Computed values

Crystal; Space group; Case; Theory; Result
L10 AuCu; P4/mmm; -; WC; "density of states N(E) averaged over approximately EF ± 0.2 eV 0.310 states/eV per atom; average vF 10.83 10⁵ m/s"
fluorite-type CoSi₂(110) surface; Fm-3m; t_film = 9.4 Å; PBEsol; density of states N(E) averaged over approximately EF ± 0.2 eV 0.558 states/eV per atom
Fe₂Ni(100) surface; C2/m; t_film = 6.1 Å; PBE; "density of states N(E) averaged over approximately EF ± 0.2 eV 0.829 states/eV per atom; DOS spin polarization near EF -60.36 %; maximum local spin moment 2.930 Bohr magnetons"
Ir₂ZnSi₂; P-3m1; -; rev-vdW-DF2; density of states N(E) averaged over approximately EF ± 0.2 eV 0.317 states/eV per atom